Simulation summary

InGaZnO4 with an amorphous structure, Ga atom (neighbours O at 1.81, 1.85 and 1.89 Å; H at 1.60 Å; nearest metal Ga at 3.18 Å; 1.6 Å from the defect) at an O vacancy holding two H (charge +2; as one H on metal and a hydroxyl; the missing O was bonded to 1 In, 1 Ga and 1 Zn; nearest metals Ga at 1.8 Å, In at 2.4 Å, Zn at 2.5 Å, Zn at 3.0 Å and Ga at 3.6 Å) by r²SCAN ΔSCF (remark: not checked against measurements; a learned potential made the glass; without the cell's charged background, about 0.2 eV higher per unit of positive charge) -> Ga 2p core-level binding energy shift relative to the Ga average in the defect-free film 0.41 eV
amorphous In-Ga-Zn-O (In:Ga:Zn = 10:1:1), In atom (bonded to 6 O; 2.64 Å from the defect) at interstitial H (charge +1; as a hydroxyl; nearest metals Ga at 2.4 Å, In at 2.6 Å, In at 2.9 Å, In at 3.1 Å and In at 3.3 Å) by r2SCAN (remark: not checked against measurements; a learned potential made the glass; includes a lasting rearrangement of the glass; without the cell's charged background, about 0.2 eV higher per unit of positive charge; with the core hole its sign may differ) -> In 1s XPS binding energy shift (initial-state approximation) referenced to the mean of all In sites in the defect-free film 0.09 eV, In 1s binding energy shift in the initial-state approximation, relative to the same atom without the defect -0.10 eV
free-standing HfO2 slab (parent phase: monoclinic P21/c, orientation: (001), cation layers: 6), bare slab subjected to a biaxial strain of -1.5% by r²SCAN+rVV10 (remark: not checked against measurements) -> surface energy γ (mean of both faces, relative to the equally strained crystal) 1.97 J/m^2, formation energy from unstrained monoclinic (P21/c) bulk 545.7 meV per cation, E_bulk(parent crystal, same strain) − E_bulk(monoclinic P21/c, unstrained) 22.7 meV per cation, vacuum-level difference ΔE_vac between the two sides (absolute value) 0.00 eV
amorphous gallium zinc oxide (1:1 Ga:Zn) with one O replaced by N, Fermi level at the conduction band edge, reference states ½N2 and ½O2, oxygen site with original nearest neighbors Ga (1.79 Å) and Zn (1.90, 1.95 Å) by HSE06 (relaxed in HSE06) (remark: a learned potential made the glass; not checked against measurements, and a related check on crystals missed; one site in one model) -> formation energy of the defect in the 0 charge state 4.56 eV, formation energy of the defect in the -1 charge state 3.56 eV
gaseous AlMe(SH), name: methyl(sulfanyl)aluminium by ωB97X-D3(BJ) -> Al–C separation 1.964 Å, Al–S separation 2.197 Å, carbon–aluminum–sulfur angle 115 deg
otherwise adsorbate-free Si(001)-2×1 at −3.0% in-plane strain, reaction SiH2* → SiH* + H* (decomposition of an adsorbed fragment; the group's H moves to a surface Si atom that is two bonds from its site) bridging the two atoms of one dimer (Si and Si), in-plane supercell area 2.22 nm² by RPBE//r²SCAN+rVV10 (remark: not checked against measurements; the path was followed in a higher electronic state) -> ΔE_rxn 0.27 eV
Rh(acac)(CO)2 adsorbed on Rh(111) precovered with 10.2 O per nm², 1.57 nm² cell, acac: acetylacetonate by r²SCAN+rVV10//rev-vdW-DF2 (remark: the same calculation in rev-vdW-DF2 missed its lab check on clean surfaces; the slab's lower magnetic state isn't used) -> ΔE_ads (negative for stable adsorption) -1.39 eV
Pt substituting for one Cu atom at a depth of 1.2 Å in Cu(110) by BEEF-vdW on rescaled rev-vdW-DF2 geometries (remark: the same calculation in rev-vdW-DF2 missed its lab check on pure metals) -> Pt_Cu defect formation energy with chemical potentials from solid Pt and solid Cu -0.61 eV, E_segr from a like site at 3.7 Å depth to this site (negative if exothermic) -0.01 eV
rearranged form of amorphous Si3N4 with NH2 and NH, one impact of a neutral 15 eV Ar atom, incident along the normal, aimed at a point 0.1 Å from the middle of the widest gap between the top atoms, on a line that passes 1.87 Å from H 2.1 Å below the top and 0.54 Å from N 3.1 Å below the top, slab at 0 K, at the moment of the greatest force on the projectile by RPBE on r²SCAN geometries (remark: not checked against measurements; one trajectory, not a mean; a learned potential made the glass) -> potential energy relative to the slab at rest and the projectile at infinity 6.66 eV
isolated neutral Be–O atom pair, lowest electronic state found, relative to the separated-atom limit by scalar-relativistic PBE0 (remark: not checked against measurements) -> V(r = 0.05 Å) 6743.8 eV, V(r = 0.07 Å) 4336.5 eV, V(r = 0.1 Å) 2627.2 eV, V(r = 0.125 Å) 1870.9 eV, V(r = 0.15 Å) 1386.7 eV, V(r = 0.2 Å) 818.0 eV
4H-silicon carbide, B_C defect, 4H polytype, charge 0, spin 1/2, on the quasi-cubic site of C, about C1 symmetry, nucleus: C with 4 Si at 1.87 to 1.90 Å, 3.15 Å from the atom with the most spin by r²SCAN on HSE06 geometries -> spin density integrated over the atom's Voronoi cell 0.024 electrons
single N-for-O substitution in amorphous-phase Ga2O3 by DD-PBE0 (remark: a learned potential made the glass; not checked against measurements, and a related check on crystals missed) -> SD of the (+1/-1) CTL over sites 0.25 eV, σ[ε(+1/-1) − E_V] over sites 0.28 eV
copper replacing one host atom in the outermost plane of the tungsten (100) surface by rev-vdW-DF2 (remark: this method missed its lab check on pure metals; a whole plane shifted sideways, so it may depend on the slab's size) -> Cu_W defect formation energy with chemical potentials from solid Cu and solid W -0.55 eV, E_segr from a like site at 4.6 Å depth to this site (negative if exothermic) -2.20 eV
formation of TaF4 and SiH3F from TaF5 and SiH3 via gas-phase abstraction by ωB97X-D3(BJ) -> Ta–F interatomic distance for the bond that reacts in the first reactant 1.85 Å, MBO of the reacting Ta–F bond in reactant 1 1.07, Hirshfeld stockholder charge of the first reactant's tantalum atom 1.04 e
sapphire (alumina), v_O–H_i complex, most stable geometry for each charge state by DD-r²SCAN (remark: not checked against measurements) -> (-3/-1) charge transition level above the VBM 9.17 eV, pressure coefficient of ε(-1/-3) − E_V 35 meV/GPa, pressure dependence of the (-1/-3) level depth below E_C, d(E_C − E_T)/dP 15 meV/GPa
a free-standing (0001) film of 10 cation layers cut from layered hexagonal (P63/mmc) GaN, indexed on a 3.3 × 3.3 × 4.7 Å cell, bare by r²SCAN+rVV10 (remark: not checked against measurements) -> avg. cation Bader charge, cation layer no. 1 from surface, avg. of both faces 1.62 e, avg. cation Bader charge, cation layer no. 2 from surface, avg. of both faces 1.67 e, avg. cation Bader charge, cation layer no. 3 from surface, avg. of both faces 1.67 e, avg. cation Bader charge, cation layer no. 4 from surface, avg. of both faces 1.67 e, avg. cation Bader charge, cation layer no. 5 from surface, avg. of both faces 1.67 e
amorphous SiO2 with 4.1 OH/nm², band of the O-H stretch of hydrogen-bonded OH bonded to Si (the higher in wavenumber of 2 such; 2 modes per cell), 1.5 nm² per periodic cell by r²SCAN+rVV10 (remark: such values missed their lab check in r2SCAN+rVV10; one small patch, and a learned potential made the glass; rough for a hydrogen-bonded group) -> anharmonic frequency (Morse estimate) 3394 cm⁻¹
surface reaction HCOOH_ads → HCOO_ads + H_ads on Mo(110) with 7.1 × 10¹⁴ cm⁻² of preadsorbed F, slab cell with a surface area of 1.12 nm² by rev-vdW-DF2 (remark: this method missed its lab check on clean surfaces' barriers; the layer rearranges into a higher form than its reference, and a lower one may exist; further bonds break past the saddle) -> forward activation barrier from the adsorbed reactant 0.72 eV, reverse activation barrier from the separately adsorbed products 1.54 eV, TS energy shift, covered minus clean surface, gas-referenced 0.45 eV
the gas-phase dissociative ionization e⁻ + AlH2 → AlH + H⁺ + 2 e⁻ by CCSD(T)//ωB97X-D3(BJ) (remark: not checked against measurements) -> thermochemical threshold at 0 K 15.63 eV
amorphous In-Ga mixed oxide with a molar In-to-Ga ratio of 1:1, In atom (bonded to 5 O; 3.15 Å from the defect) at an O vacancy holding two H (charge 0; as two H on metals; the missing O was bonded to 2 In and 1 Ga; nearest metals Ga at 1.9 Å, In at 2.1 Å, In at 2.2 Å, Ga at 3.6 Å and In at 3.7 Å) by r2SCAN (remark: such values missed their lab check, which had only other elements; a learned potential made the glass) -> C_Q(¹¹⁵In) -233 MHz, quadrupolar asymmetry parameter η_Q 0.58
Co(0001) with adsorbed Co(CO)2 by optB88-vdW//rev-vdW-DF2 (remark: the same calculation in rev-vdW-DF2 missed its lab check) -> formation energy relative to Co(s), CH4(g), H2O(g) and H2(g) 2.74 eV
thermal ALD of Ru on Ru(0001) using (ethylbenzene)(1,3-cyclohexadiene)Ru(0) followed by HCHO, doses: 10 Pa for 2 s then 100 Pa for 10 s, with 5 s purges, PhEt: ethylbenzene, chd: 1,3-cyclohexadiene by a mean-field microkinetic model on optB88-vdW//rev-vdW-DF2 (worse than guessing on published processes) (remark: this model missed its lab check; the model has no sink for the precursor's carbon, so any that stays limits growth; no growth of Ru, with solid C favoured; that may be false, as this functional puts deposition too far uphill; not yet steady) -> net growth per cycle (GPC) of Ru at 100 °C 0.026 atoms/nm², net growth per cycle (GPC) of Ru at 200 °C 0.031 atoms/nm²
amorphous In-Ga mixed oxide with a molar In-to-Ga ratio of 3:1, In atom (bonded to 6 O at 2.05 to 2.42 Å), defect-free quenched configuration #3 by r²SCAN with semicore states (remark: such values missed their lab check, which had only other elements; a learned potential made the glass) -> C_Q(¹¹⁵In) -384 MHz
anatase-phase TiO2 with 1 Sr substituted for Ti and 2 H inserted interstitially in a cell of 8 formula units, most stable arrangement identified, P2 cell fully relaxed at 0 GPa, ideal anatase axis convention with a ≤ b by LDA (remark: the same calculation in PBEsol on the r2SCAN+rVV10 structure missed its lab check) -> electronic dielectric constant along a 5.92, ε_∞ (E ∥ b) 5.92, high-frequency dielectric constant along c 5.39